BaMgIn3(100) surface in I-4m2, tetragonal, film 9.5 angstroms in thickness | vdW-DF-C09 | density of states within about 0.2 eV of the Fermi level 0.459 states/eV per atom
Nb5Bi in Cmmm, (100) surface, 4.6 Å film | GGA-PBEsol (remark: doubtful) | density of states within about 0.2 eV of the Fermi level 0.817 states/eV per atom
Pt6Ag5 in C2/m, (100) surface, 22.1 Å film | r²SCAN | density of states within about 0.2 eV of the Fermi level 0.680 states/eV per atom
Zr4CrZn3(110) surface in P4/mmm, tetragonal, film 4.6 angstroms in thickness | HISS | density of states within about 0.2 eV of the Fermi level 0.398 states/eV per atom | spin polarisation near the Fermi level 22.40 % | largest spin moment on one atom 3.309 μB
NiCu2Al(11-20) surface in R3m, rhombohedral, film 7.9 angstroms in thickness | DFT-LDA | density of states within about 0.2 eV of the Fermi level 0.491 states/eV per atom
MgZr(100) surface in P4/nmm, tetragonal, film 9.2 angstroms in thickness | r²SCAN | density of states within about 0.2 eV of the Fermi level 1.010 states/eV per atom
MgSc4PdCu2 in R-3m, rhombohedral | GGA-PBEsol | density of states within about 0.2 eV of the Fermi level 0.793 states/eV per atom | shear modulus (Hill average) 32.53 GPa | Young's modulus (Hill average) 86.61 GPa | elastic constant C11 136.7 GPa | elastic constant C12 67.95 GPa | elastic constant C13 54.74 GPa
ZrV2B2 in I4/mmm, (100) surface, 10.2 Å film | GGA-PBEsol | density of states within about 0.2 eV of the Fermi level 0.679 states/eV per atom
W4Pt5Cu(110) surface in P4/mmm, tetragonal, film 7.7 angstroms in thickness | GGA-PBEsol | density of states within about 0.2 eV of the Fermi level 0.729 states/eV per atom
SrCuGe in P63/mmc, (11-20) surface, 4.1 Å film | DFT-LDA | density of states within about 0.2 eV of the Fermi level 1.188 states/eV per atom
CaMg6Zn6(10-11) surface in P6/mmm, hexagonal, film 8.4 angstroms in thickness | optB88-vdW (remark: doubtful) | density of states within about 0.2 eV of the Fermi level 0.408 states/eV per atom
Mg2PdBi in P4/mmm, tetragonal | r²SCAN | density of states within about 0.2 eV of the Fermi level 0.373 states/eV per atom
Hf2ZnC(10-10) surface in P6_3/mmc, hexagonal, film 8.4 angstroms in thickness | r²SCAN | density of states within about 0.2 eV of the Fermi level 0.636 states/eV per atom
AgSb3 in R-3m, (11-20) surface, 12.6 Å film | GGA-PBEsol (remark: doubtful: the cell's symmetry or starting geometry may have kept it from a lower structure) | density of states within about 0.2 eV of the Fermi level 0.575 states/eV per atom
SrIrGe3(100) surface in I4mm, tetragonal, film 8.9 angstroms in thickness | r²SCAN | density of states within about 0.2 eV of the Fermi level 0.451 states/eV per atom
Nb2Cu(101) surface in I4/mcm, tetragonal, film 13.3 angstroms in thickness | r2SCAN+SOC | density of states within about 0.2 eV of the Fermi level 1.073 states/eV per atom